Formula; Symmetry; System; Theory; Remark; Result
Sr2Ag2AsBi; #156; -; DFT-HSE06; doubtful: it includes the strain energy of another functional's geometry; ΔHf -0.76 eV/atom
CoAgPtNiAl4; #25; (2+2) SL; MACE-MPA-0 (machine-learned potential); -; compression modulus 158 GPa